Calculated properties

Task: estimate the r2SCAN result for aluminum solute at the Σ7 CSL symmetric tilt boundary (321)[-111] in fcc iridium (solute swapped for an Ir atom 2.5 Å from the plane of the boundary, one per 0.83 nm² of boundary area) (remark: this method missed its lab check).
Answer: solute segregation energy, referenced to a substitutional site in bulk Ir (negative values favour segregation) 0.08 eV